Computed values

Task: estimate the HISS result for a complex of a Ga vacancy and 3 added H near the a-SiO2/a-InGaZnO4 interface (within non-crystalline InGaZnO4, 2.6 Å from interface no. 1) (remark: one site in one model; a metastable level in HSE06; the passivant doesn't stay bonded at the defect; includes a wider rearrangement of the stack; an unsure charge correction; the same calculation in HSE06 missed its lab check).
Answer: transition level above valence band of amorphous InGaZnO4 (+5/+4) 1.54 eV and transition level above valence band of amorphous InGaZnO4 (+4/+2) 1.03 eV